| Crystal | Space group | Case | Method | Remark | Result |
|---|---|---|---|---|---|
| ordered Mg$_{0.5}$Zn$_{0.5}$Se | #115 | Si interstitial defect, ordered alloy, chemical potentials referenced to the elemental phases | rev-vdW-DF2 with HSE06 band edges | a lower state may be missing; not checked against measurements | formation energy ΔE$_f$ with the Fermi level at the center of the bandgap 3.10 eV; q minimizing the formation energy E$_f$(q) at E$_F$ = E$_g$/2 above the VBM 2 e |
| t-Te | - | substitutional Bi, chemical potentials referenced to the elemental phases | rev-vdW-DF2 with HSE06 band edges | an unsure finite-size correction; not checked against measurements | formation energy ΔE$_f$ with the Fermi level at the center of the bandgap 0.00 eV; q minimizing the formation energy E$_f$(q) at E$_F$ = E$_g$/2 above the VBM -1 e |
| stibnite Sb$_2$S$_3$ | #62 | C interstitial defect, chemical potentials referenced to the elemental phases | r2SCAN+rVV10 with HSE06 band edges | a lower state may be missing; not checked against measurements | formation energy ΔE$_f$ with the Fermi level at the center of the bandgap 2.94 eV; q minimizing the formation energy E$_f$(q) at E$_F$ = E$_g$/2 above the VBM 2 e |
| Al8SbAs7 | F-43m | Nb on Al's site, an ordered alloy, on the 16e site with 4 As neighbours at a mean 2.48 Å, with the pure elements as reservoirs | rev-vdW-DF2 with HSE06 band edges | not checked against measurements | formation energy ΔE$_f$ with the Fermi level at the center of the bandgap 2.50 eV; q minimizing the formation energy E$_f$(q) at E$_F$ = E$_g$/2 above the VBM 0.00 e |
| ferroelectric LiTaO$_3$ | #161 | Fe-for-Ta substitution, chemical potentials referenced to the elemental phases | HSE06 | a hybrid suits this metal reservoir poorly; not checked against measurements | formation energy ΔE$_f$ with the Fermi level at the center of the bandgap 6.32 eV; q minimizing the formation energy E$_f$(q) at E$_F$ = E$_g$/2 above the VBM -2 e; defect formation energy of the +4 charge state for E$_F$ at the valence band edge 4.25 eV; defect formation energy of the +3 charge state for E$_F$ at the valence band edge 4.91 eV; defect formation energy of the 0 charge state for E$_F$ at the valence band edge 8.70 eV; defect formation energy of the -2 charge state for E$_F$ at the valence band edge 11.74 eV |
| rhombohedral Sb2Te3 | R-3m | Rh on Sb's site, with the pure elements as reservoirs | HSE06 | an unsure finite-size correction; a hybrid suits this metal reservoir poorly; not checked against measurements | formation energy ΔE$_f$ with the Fermi level at the center of the bandgap -0.81 eV; q minimizing the formation energy E$_f$(q) at E$_F$ = E$_g$/2 above the VBM 0.00 e; defect formation energy of the 0 charge state for E$_F$ at the valence band edge -0.81 eV |
| ordered In$_{0.25}$Al$_{0.75}$P | #215 | Cl-for-P substitution, ordered alloy, chemical potentials referenced to the elemental phases | rev-vdW-DF2 with HSE06 band edges | not checked against measurements | formation energy ΔE$_f$ with the Fermi level at the center of the bandgap 0.60 eV; q minimizing the formation energy E$_f$(q) at E$_F$ = E$_g$/2 above the VBM 2 e |
| tetragonal BaTiO$_3$ | - | Sr-for-Ba substitution, chemical potentials referenced to the elemental phases | r2SCAN with HSE06 band edges | the perfect host is probably unstable at 0 K; not checked against measurements | formation energy ΔE$_f$ with the Fermi level at the center of the bandgap -0.13 eV; q minimizing the formation energy E$_f$(q) at E$_F$ = E$_g$/2 above the VBM 0.00 e |